DFT results

At the transition-state theory on HSE06-D3(BJ)//r2SCAN+rVV10 level, the reaction MoCl5 → MoCl4* + Cl* at a full inhibitor layer of ethanol (bound by EtOH + OH* → C2H5O* + H2O; 3.4 per nm²), less one molecule per cell, on a-MoO<sub>3</sub> surface (4.1 OH nm⁻²) representing the native oxide of molybdenum (1.46 nm² cell, gas at 10 Pa) (remark: not checked against measurements; from a constrained structure, not a true saddle; one patch of a glass that a learned potential made; the top may be a constrained point on the way into the layer; with estimated vibrations) shows a log10 of the forward rate constant from the adsorbed state (s⁻¹) at 400 °C of 9.0.
At the transition-state theory on rev-vdW-DF2//r2SCAN+rVV10 level, the reaction [C5H14NSi]* + SiH(NMe2)3 → NMe2* + [C5H14NSi]SiH(NMe2)2* (SiH(NMe2)3 = tris(dimethylamino)silane) at a full inhibitor layer of (dimethylamino)trimethylsilane (bound by SiMe3(NMe2) → SiC5H14N* + ½ H2; 2.0 per nm²) on bare W(110) (1.48 nm² cell, gas at 10 Pa) (remark: not checked against measurements; from a constrained structure, not a true saddle; with estimated vibrations) shows a log10 of the forward rate constant from the adsorbed state (s⁻¹) at 250 °C of -29.0.
According to transition-state theory on HSE06-D3(BJ)//r2SCAN+rVV10, the reaction [C2H3O2]* + HfCl4 → Cl* + [C2H3O2]HfCl3* at a full inhibitor layer of acetic acid (bound by AcOH + OH* → C2H3O2* + H2O; 3.9 per nm²), less one molecule per cell, on a-Ta<sub>2</sub>O<sub>5</sub> (4.7 OH/nm²) (1.27 nm² cell, gas at 10 Pa) (remark: not checked against measurements; from a constrained structure, not a true saddle; one patch of a glass that a learned potential made; the slab has a lower form; with estimated vibrations) has a log10 of the forward rate constant from the adsorbed state (s⁻¹) at 250 °C of 10.3.
According to transition-state theory on ωB97M-V//r2SCAN+rVV10, the reaction [C4H7O2]* + HfCl4 → Cl* + [C4H7O2]HfCl3 at a full inhibitor layer of butanoic acid (bound by nPrCOOH + NH2* → C4H7O2* + NH3; 4.3 per nm²), less one molecule per cell, on amorphous Si3N4 with 4.3 NH2 and 4.3 NH per nm² (1.16 nm² cell, gas at 10 Pa) (remark: not checked against measurements; an unconfirmed saddle; its edge-sharing tetrahedra may be unusually reactive; one patch of a glass that a learned potential made; the slab has a lower form; with estimated vibrations) has a log10 of the forward rate constant from the adsorbed state (s⁻¹) at 250 °C of -6.3.
According to transition-state theory on optB88-vdW//r2SCAN+rVV10, the reaction Mo(cht)(CO)3 → C10H7MoO3* + H* (by C-H scission, on the surface's metal atoms; Mo(cht)(CO)3 = tricarbonyl(cycloheptatriene)molybdenum) at a full inhibitor layer of butylphosphonic acid (bound by BuPO3H2 → PC4H10O3* + ½ H2; 5.6 per nm²) on pristine (100) surface of TiN (1.78 nm² cell, gas at 10 Pa) (remark: not checked against measurements; a surface atom is drawn up, over an unknown barrier; from a constrained structure, not a true saddle; its electronic state is in doubt; with estimated vibrations) has a log10 of the forward rate constant from the adsorbed state (s⁻¹) at 250 °C of -83.1.
At the transition-state theory on optB88-vdW//r2SCAN+rVV10 level, the reaction HfCpCl3 → Hf(C5H5)Cl2* + Cl* (HfCpCl3 = trichloro(cyclopentadienyl)hafnium) at a full inhibitor layer of acetylacetone (enol) (bound by Hacac → C5H7O2* + ½ H2; 2.7 per nm²) on pristine Cu(111) (1.48 nm² cell, gas at 10 Pa) (remark: not checked against measurements; a higher saddle may lie on the way; the inhibitors move aside, over an unknown barrier; with estimated vibrations) shows a log10 of the forward rate constant from the adsorbed state (s⁻¹) at 250 °C of 1.2.
According to transition-state theory on optB88-vdW//r2SCAN+rVV10, the reaction O-H* + Si(nBu)(OH)3 → O-Si(nBu)(OH)2* + H2O (Si(nBu)(OH)3 = butyltrihydroxysilane) on amorphous SiO2 with 4.1 OH per nm² (1.45 nm² cell, gas at 10 Pa) (remark: r2SCAN+rVV10 missed its lab check on sticking probabilities; one patch of a glass that a learned potential made; the slab has a lower form; with estimated vibrations) has a log10 of the forward rate constant from the adsorbed state (s⁻¹) at 250 °C of 0.1.
At the transition-state theory on HSE06-D3(BJ)//r2SCAN+rVV10 level, the reaction N-H* + Ru(C6H6)(chd) → N-Ru(C6H6)(chd·H)* (Ru(C6H6)(chd) = (benzene)(1,3-cyclohexadiene)ruthenium) on AlN(0001), with NH2 on three in four of the top Al atoms and NH3 on the rest (1.00 nm² cell, gas at 10 Pa) (remark: r2SCAN+rVV10 missed its lab check on sticking probabilities; a lower path may exist; the polar slab has an unscreened field) shows a log10 of the forward rate constant from the adsorbed state (s⁻¹) at 250 °C of -10.9.